Simulation summary

1. gaseous PMe2(NHtBu), name: (tert-butylamino)dimethylphosphine: ωB97X-D3(BJ) Hirshfeld partial charge on phosphorus 0.14 e, charge per CH3 ligand (Hirshfeld) -0.04 e, Hirshfeld charge on the tert-butylamido ligand -0.06 e
2. gaseous PFCl, name: chlorofluorophosphorus: ωB97X-D3(BJ) Hirshfeld partial charge on phosphorus 0.22 e, Hirshfeld partial charge on fluorine -0.14 e, Hirshfeld partial charge on chlorine -0.08 e, net Hirshfeld spin population at the P site 0.79, net Hirshfeld spin population at the F site 0.09, net Hirshfeld spin population at the Cl site 0.12
3. gaseous P(OEt)2, name: diethoxophosphorus: ωB97X-D3(BJ) Hirshfeld partial charge on phosphorus 0.18 e, Hirshfeld charge on each ethoxo ligand -0.09 e, net Hirshfeld spin population at the P site 0.78, Hirshfeld spin population on each ethoxo ligand 0.11
4. gaseous PEt2, name: diethylphosphorus: ωB97X-D3(BJ) Hirshfeld partial charge on phosphorus 0.05 e, charge per ethyl group (Hirshfeld) -0.03 e, net Hirshfeld spin population at the P site 0.83, Hirshfeld spin population on each ethyl ligand 0.09
5. gaseous PF3⁻, doublet, anion of: phosphorus trifluoride: ωB97X-D3(BJ) (remark: the ion is at best metastable) Hirshfeld partial charge on phosphorus -0.05 e, min. signed Hirshfeld charge on one F atom -0.36 e, most positive F net atomic charge by Hirshfeld partitioning -0.23 e, net Hirshfeld spin population at the P site 0.80, integrated spin density on each F atom (Hirshfeld partitioning) 0.07
6. gaseous P(SH)2⁻, singlet, anion of: bis(sulfanyl)phosphorus: ωB97X-D3(BJ) Hirshfeld partial charge on phosphorus -0.42 e, Hirshfeld charge of each hydrosulphide ligand -0.29 e
7. gaseous PH2(OEt)⁺, doublet, cation of: ethoxyphosphine: ωB97X-D3(BJ) Hirshfeld partial charge on phosphorus 0.58 e, Hirshfeld charge of each terminal hydrogen attached directly to the central phosphorus 0.10 e, partial charge of the coordinated ethoxy group in the Hirshfeld scheme 0.24 e, net Hirshfeld spin population at the P site 0.66, spin population (Hirshfeld) of each terminal hydrogen attached to the central phosphorus 0.05, Hirshfeld spin population of the ethoxide ligand 0.23
8. gaseous PH2(SMe)⁺, doublet, cation of: (methanethiolato)phosphine: ωB97X-D3(BJ) Hirshfeld partial charge on phosphorus 0.36 e, Hirshfeld charge of each terminal hydrogen attached directly to the central phosphorus 0.08 e, Hirshfeld charge on the methanethiolato ligand 0.47 e, net Hirshfeld spin population at the P site 0.43, spin population (Hirshfeld) of each terminal hydrogen attached to the central phosphorus 0.05, Hirshfeld spin population on the methanethiolato ligand 0.49
9. gaseous PFBr2⁺, doublet, cation of: dibromofluorophosphine: ωB97X-D3(BJ) Hirshfeld partial charge on phosphorus 0.49 e, Hirshfeld partial charge on fluorine -0.02 e, partial charge per Br atom (Hirshfeld) 0.27 e, net Hirshfeld spin population at the P site 0.53, net Hirshfeld spin population at the F site 0.07, integrated spin density on each Br atom (Hirshfeld partitioning) 0.20
10. gaseous PH2(OSiMe3)⁻, doublet, anion of: (trimethylsiloxy)phosphine: ωB97X-D3(BJ) (remark: the ion is at best metastable) Hirshfeld partial charge on phosphorus -0.17 e, Hirshfeld charge of each terminal hydrogen attached directly to the central phosphorus -0.04 e, Hirshfeld charge on the trimethylsiloxo ligand -0.74 e, net Hirshfeld spin population at the P site 0.72, spin population (Hirshfeld) of each terminal hydrogen attached to the central phosphorus 0.03, Hirshfeld spin population on the trimethylsiloxo ligand 0.22
11. gaseous PCl2(NHtBu)⁺, doublet, cation of: (tert-butylamino)dichlorophosphine: ωB97X-D3(BJ) (remark: the ion is at best metastable) Hirshfeld partial charge on phosphorus 0.43 e, partial charge per Cl atom (Hirshfeld) 0.11 e, Hirshfeld charge on the tert-butylamido ligand 0.35 e, net Hirshfeld spin population at the P site 0.47, lowest Hirshfeld spin population on a single Cl atom 0.10, highest Hirshfeld spin population among the chlorine atoms 0.16
12. gaseous PHBr2, name: dibromophosphine: ωB97X-D3(BJ) Hirshfeld partial charge on phosphorus 0.15 e, Hirshfeld partial charge on hydrogen 0.01 e, partial charge per Br atom (Hirshfeld) -0.08 e
13. gaseous PCl2(NHtBu), name: (tert-butylamino)dichlorophosphine: ωB97X-D3(BJ) Hirshfeld partial charge on phosphorus 0.23 e, min. signed Hirshfeld charge on one Cl atom -0.16 e, most positive Cl net atomic charge by Hirshfeld partitioning -0.10 e, Hirshfeld charge on the tert-butylamido ligand 0.04 e
14. gaseous PH(NH2)⁻, singlet, anion of: amidohydridophosphorus: ωB97X-D3(BJ) Hirshfeld partial charge on phosphorus -0.62 e, Hirshfeld atomic charge of the terminal H on the P centre -0.12 e, sum of Hirshfeld atomic charges in the amido ligand -0.26 e
15. gaseous PH(OMe)⁺, singlet, cation of: hydrido(methoxo)phosphorus: ωB97X-D3(BJ) Hirshfeld partial charge on phosphorus 0.68 e, Hirshfeld atomic charge of the terminal H on the P centre 0.07 e, total Hirshfeld charge of the OCH₃ ligand 0.26 e
16. gaseous P(NCO)3, name: tris(isocyanato)phosphine: ωB97X-D3(BJ) Hirshfeld partial charge on phosphorus 0.38 e, Hirshfeld charge on each isocyanato ligand -0.12 e